crystal  space group  case  method  result
Co3Ni4Ge4  P3m1  biaxially strained by +1% in the (11-20) plane  PET-OMat-S (machine-learned potential)  E(ε) − E(0) 1.667 meV per atom; average in-plane stress (tensile positive) 2.063 GPa
AlGaN2  P3m1  -  MACE-MPA-0 (machine-learned potential)  softest optical mode frequency at q = 0 (negative if unstable) 173.3 cm-1